According to r²SCAN, the (001) surface of Ba2Mg2ScBi4 (C2/m) (14.4 Å film) has a ⟨dNN⟩ of 3.034 Å, a film thickness t from the outermost nuclear positions of 12.50 Å and a shortest interatomic distance of 2.823 Å.